DFT results

r2SCAN gives an Al atom occupying a Sn lattice site in hexagonal Sn3Zr5 (space group P63/mcm) (on 1 of 12 sublattice sites) a density of electronic states g(E) within roughly 0.4 eV on either side of the Fermi level of 0.571 states/eV per atom. PBEsol gives the (110) facet of tetragonal AuPt3 (space group P4/mmm) (3.9 Å thick layer) a density of electronic states g(E) within roughly 0.2 eV on either side of the Fermi level of 1.894 states/eV per atom. r2SCAN predicts that a Cd atom occupying an Y lattice site in ThSi2-type Si2Y (space group I41/amd) (on 1 of 18 sublattice sites) has a density of electronic states g(E) within roughly 0.4 eV on either side of the Fermi level of 0.410 states/eV per atom. HSEsol predicts that the (101) facet of tetragonal Br2Cl4K2S (space group I4/m) (22.7 Å thick layer) has an ionization potential of 6.7 eV.